Calculated properties

## HfZrAl6 (No. 63)
SCAN results
remark: doubtful: it includes the strain energy of another functional's geometry
mixing enthalpy with respect to Fmmm ZrAl3 and Fmmm HfAl3: 0.923 meV atom⁻¹

## Hf3ZrAl12 (No. 38)
SCAN results
remark: doubtful: it includes the strain energy of another functional's geometry
mixing enthalpy with respect to Fmmm ZrAl3 and Fmmm HfAl3: 0.474 meV atom⁻¹